Simulation summary

V$_2$HfC$_2$Si in P3m1
functional: GGA-PBE
formation energy per atom: -0.5 eV atom⁻¹

MoSeTe in P3m1, P3m1 ordered phase, 14% dissimilar pairs
functional: PBE+D2
remark: doubtful: it includes the strain energy of another functional's geometry
formation energy per atom: -0.4 eV atom⁻¹

In4SbP3 in P-43m
functional: SevenNet-l3i5 (machine-learned potential)
formation energy per atom: -0.2 eV atom⁻¹

TeMo$_3$O$_{12}$ in Pm
functional: r²SCAN+rVV10
formation energy per atom: -1.7 eV atom⁻¹

ordered Sn$_{0.25}$Si$_{0.25}$Ge$_{0.5}$ in P$\bar{4}$m2
functional: GGA-PBEsol
formation energy per atom: 0.1 eV atom⁻¹

LaLuAl2O6 in Imm2
functional: GGA-PBE
remark: doubtful: it includes the strain energy of another functional's geometry
formation energy per atom: -3.3 eV atom⁻¹

RuNbC in P$\bar{6}$2m
functional: GGA-PBE
formation energy per atom: 0.0 eV atom⁻¹

farringtonite Mg$_3$P$_2$O$_8$
functional: GGA-PBEsol
remark: doubtful: it includes the strain energy of another functional's geometry
formation energy per atom: -2.7 eV atom⁻¹
experiment: formation enthalpy -3780.7 kJ/mol (298 K)

Ga$_2$CoZr$_6$ in P$\bar{6}$2m
functional: r²SCAN+rVV10
remark: doubtful: it includes the strain energy of another functional's geometry
formation energy per atom: -0.4 eV atom⁻¹

Na2CoSe2O8 in C2/c
functional: PBE+U
formation energy per atom: -1.5 eV atom⁻¹

CrMoW$_2$N$_4$ in P3m1
functional: revTPSS
remark: doubtful: it includes the strain energy of another functional's geometry
formation energy per atom: -0.4 eV atom⁻¹

CdSnO$_2$ in Cmc2$_1$
functional: rev-vdW-DF2
formation energy per atom: -1.3 eV atom⁻¹

ordered Hg$_{0.5}$Zn$_{0.5}$Se in P3m1
functional: PET-OMAD-S (machine-learned potential)
formation energy per atom: -0.4 eV atom⁻¹

Nb$_3$Ru$_2$N$_5$ in R$\bar{3}$m
functional: PET-MAD-S 1.6 (machine-learned potential)
formation energy per atom: -0.6 eV atom⁻¹

Ti$_3$SnO$_8$ in P$\bar{4}$
functional: SevenNet-0 (machine-learned potential)
formation energy per atom: -2.6 eV atom⁻¹

MnWSi2 in Amm2
functional: revPBE
remark: doubtful: it includes the strain energy of another functional's geometry
formation energy per atom: 0.0 eV atom⁻¹

Al$_2$YIn$_3$N$_6$ in Cm
functional: PET-OMAD-S (machine-learned potential)
formation energy per atom: -0.7 eV atom⁻¹

TaW$_3$Se$_6$Te$_2$ in Pmm2
functional: r²SCAN+rVV10
remark: doubtful: it includes the strain energy of another functional's geometry
formation energy per atom: -0.5 eV atom⁻¹

Zn$_2$MgO$_3$ in P3m1, P3m1 ordered phase, 17% dissimilar pairs
functional: GGA-PBEsol
formation energy per atom: -1.9 eV atom⁻¹

ZrRuSi2 in Pmn21
functional: r²SCAN+rVV10
remark: doubtful: it includes the strain energy of another functional's geometry
formation energy per atom: -0.7 eV atom⁻¹

ordered KCl$_{0.2}$Br$_{0.8}$ in I4/mmm
functional: PBEsol+D3
formation energy per atom: -2.1 eV atom⁻¹

Cu$_4$NaS$_3$ in P4/mmm
functional: PET-OMat-S (machine-learned potential)
formation energy per atom: -0.4 eV atom⁻¹

TiHfSr$_3$O$_7$ in I4mm
functional: GGA-PBEsol
formation energy per atom: -3.3 eV atom⁻¹

AlCuSSe in Cc
functional: PET-MAD-S 1.6+D3(BJ) (machine-learned potential)
formation energy per atom: -0.9 eV atom⁻¹